First-principles data

1. Hf4O4TeS3 in I4mm, I4mm ordered phase, 57% dissimilar pairs: r²SCAN+D3(BJ) volume 16.5 Å³/atom